Computed values

crystal & symmetry & case & functional & remark & result \\
\hline
(2×1) Si(100) with H on every dimer atom, one each & - & etch step (*Si)SiBr3 + Br(g) → *Si• + SiBr4(g) (Br• breaking the last Si-Si back bond; once the site has reacted with 2 HBr), 1.18 nm² supercell & transition-state theory on RPBE//r²SCAN+rVV10 & r2SCAN+rVV10 missed its lab check on barriers; a barrierless path may exist; semilocal DFT tends to lower or remove radicals' barriers; the path was followed in a higher electronic state; without the halogen atom's spin-orbit coupling & base-10 logarithm of the forward rate per unoccupied site in s⁻¹, from the gas at 1 Torr, 25 °C -4.3; base-10 logarithm of the forward rate per unoccupied site in s⁻¹, from the gas at 1 Torr, 250 °C -0.8; base-10 logarithm of the forward rate per unoccupied site in s⁻¹, from the gas at 1 Torr, 600 °C 1.2 \\
reaction Rh(C2H4)2(acac)* → Rh(CH3C(O)CHC(CH2)O)(C2H4)2* + H* on Rh(211) precovered with 1.7 acac per nm² & - & 1.78 nm² cell, acac: acetylacetonate & harmonic transition-state theory on rev-vdW-DF2 & this method missed its lab check on clean surfaces' barriers; any barrier to entering the layer is left out; may be too fast, as any rise to the separated fragments isn't counted & log10 of the unblocked reaction probability per gas-surface encounter at 300 °C (no blocking by the layer) -0.1 \\
amorphous In-Zn mixed oxide with a molar In-to-Zn ratio of 1:1 & - & O atom (bonded to 2 In and 2 Zn; 3.17 Å from the defect) at interstitial H (charge -1; as H on metal; nearest metals Zn at 1.6 Å, In at 2.0 Å, In at 2.7 Å, Zn at 2.7 Å and Zn at 2.8 Å) & DFT (r2SCAN) & not checked against measurements; a learned potential made the glass; usually not the lowest form at this charge; includes a lasting rearrangement of the glass; without the cell's charged background, about 0.2 eV higher per unit of positive charge; with the core hole its sign may differ & O 1s XPS binding energy shift (initial-state approximation) referenced to the mean of all O sites in the defect-free film 0.27 eV; initial-state O 1s core-level binding energy shift relative to the same atom in the defect-free structure 0.14 eV \\
amorphous Ga-Zn mixed oxide with a molar Ga-to-Zn ratio of 1:1 & - & Ga atom (bonded to 5 O; to 4 O without the defect; 2.37 Å from the defect) at interstitial H (charge -1; as a hydroxyl; nearest metals Zn at 2.4 Å, Ga at 2.4 Å, Zn at 2.4 Å, Zn at 2.6 Å and Ga at 3.2 Å) & LAK on r²SCAN geometries & such values missed their lab check; a learned potential made the glass; metals trap two of the electrons; includes a lasting rearrangement of the glass & ⁷¹Ga C_Q -25.7 MHz \\
aqueous conversion of [Cu(NH3)3(H2O)3]³⁺ (octahedral, singlet) to [Cu(NH3)3(H2O)3]³⁺ (octahedral, triplet) & - & - & LC-ωPBE-D3(BJ)/SMD//B3LYP-D4 with no outer waters & not checked against measurements & ΔG° at 25 °C 8.9 kJ/mol \\
clean Ge(001)-(2×1) & - & reaction Si3H8(g) → SiH(SiH3)2* + H* (dissociative adsorption; SiH(SiH3)2 goes to the Sn atom and H to the Ge atom) at the two atoms of one dimer (bare Ge and bare Sn), 2.56 nm² supercell & HSE06-D3(BJ)//r²SCAN+rVV10 & not checked against measurements & reactant adsorption energy (negative if bound) -0.94 eV; reaction energy ΔE, separated reactants → product, at the most favorable site found -2.04 eV \\
reaction Al(CH3)2Cl* → Al(CH3)2* + Cl* on Al-terminated γ-TiAl(110) precovered with 6.6 I per nm² & - & supercell area of 1.37 nm² & harmonic transition-state theory on rev-vdW-DF2 & this method missed its lab check on clean surfaces' barriers; the surface itself rearranges; the layer rearranges into a higher form than its reference, and a lower one may exist; may include a further rebuilding of the surface; any barrier to entering the layer is left out; may be too fast, as any rise to the separated fragments isn't counted & log10 of the unblocked reaction probability per gas-surface encounter at 300 °C (no blocking by the layer) -4.5 \\
the reaction cyclo[CH(SiI)CHCHCHCH]* → (Cp)* + SiI* on Si-terminated C49-TiSi2(021) (axes a < c < b) & - & - & optB88-vdW//rev-vdW-DF2 & the same calculation in rev-vdW-DF2 missed its lab check & forward barrier E$_{a}$,fwd, referenced to the adsorbed reactant 0.61 eV \\
six-coordinate site of α-AlF$_{3}$(01-12) & - & ligand transfer F* + Si(CH3)3(NMe2) → NMe2* + SiF(CH3)3, which hands NMe2 to a top Al atom (originally bonded to 6 F), 1.92 nm² supercell & r²SCAN+rVV10 & this method missed its lab check on barriers; a higher saddle may lie on the way; the barrier may be largely the molecule's release from another site & activation energy from the adsorbed state 1.07 eV; E$_{TS}$ − E$_{separated}$ reactants -0.49 eV; backward barrier from the adsorbed product state 0.93 eV; largest cumulative energy rise from any state to a later one on the reaction and desorption pathway 1.77 eV \\
reaction Si2Cl6* → SiCl2SiCl3* + Cl* on Si-terminated PtSi(011) (axes b < a < c) precovered with 5.7 Cl per nm² & - & supercell area of 1.58 nm² & harmonic transition-state theory on r²SCAN+rVV10//rev-vdW-DF2 & the same calculation in rev-vdW-DF2 missed its lab check on clean surfaces' barriers; the surface itself rearranges; DFT didn't follow the whole path; may be too fast, as any rise to the separated fragments isn't counted & decadic logarithm of the forward rate coefficient in s⁻¹ at 200 °C -14.1; decadic logarithm of the forward rate coefficient in s⁻¹ at 300 °C -9.6; decadic logarithm of the forward rate coefficient in s⁻¹ at 400 °C -6.4; log10 of the unblocked reaction probability per gas-surface encounter at 300 °C (no blocking by the layer) -23.6 \\
4H-carborundum & P6$_{3}$mc & (As$_{\mathrm{Si}}$–N$_{\mathrm{i}}$) defect complex, 4H polytype, charge +1, C1 symmetry, local vibrational mode: the 3rd highest of 4 & DFT (r2SCAN) & may lie within the host's longitudinal optical band & isotopic shift Δω in the harmonic approximation (¹³C relative to ¹²C at a site 1.35 Å from the N of the defect) -30.3 cm^-1 \\
germanium (100)-(2×1) with a single hydrogen on each dimer atom, after 6.3 H per nm² are replaced by chlorine & - & removal of one surface atom as GeCl4(g), 1.28 nm² supercell & RPBE//r²SCAN+rVV10 & not checked against measurements; an upper bound & energy cost of removal at the easiest site found, with any ligands abstracted from the surface 2.58 eV \\
the gas-phase ligand exchange Nb(N(CH3)2)5 + SiH2Cl2 → Nb(N(CH3)2)4Cl + SiH2ClN(CH3)2 & - & - & PW6B95-D3(BJ)//ωB97X-D3(BJ) & not checked against measurements & enthalpy of reaction at 298 K -75.3 kJ/mol \\
the reaction CH2N(CH)CH2* → CH2NCH2* + CH* on Pt(111) & - & - & optB88-vdW//rev-vdW-DF2 & the same calculation in rev-vdW-DF2 missed its lab check & forward barrier E$_{a}$,fwd, referenced to the adsorbed reactant 0.77 eV \\
monoclinic HfO2 & P21/c & Sc on Hf's site next to W on Hf's site, charge 0, spin 1/2, about C1 symmetry, nucleus: O with 1 W at 1.90 Å, 1 Hf at 2.10 Å and 1 Sc at 2.26 Å, 1.9 Å from the atom with the most spin & r²SCAN on HSE06 geometries & - & quadrupolar coupling constant χ of oxygen-17 -2.50 MHz; net spin within the atom's Voronoi cell 0.032 electrons \\
Ti & P63/mmc & P migration by the interstitial mechanism & DFT (r2SCAN) & not checked against measurements; reaching this path from the most stable site may cost more & migration energy E$_{m}$ within the (001) plane excluding ZPE 0.76 eV; energy barrier to diffusion parallel to the (001) plane including zero-point vibrational energy 0.74 eV \\